Simulation summary

[r²SCAN+rVV10] polar orthorhombic HfO2 (space group Pca2_1) with 6.25% of the cations replaced by Mg and 12.5% by Nb, stress-free, one quasi-random Hf26Nb4Mg2O64 cell: mean Bader charge of Nb = 2.88 e, mean Bader charge of Hf = 2.73 e, mean Bader charge of Mg = 1.77 e, mean Bader charge of O = -1.34 e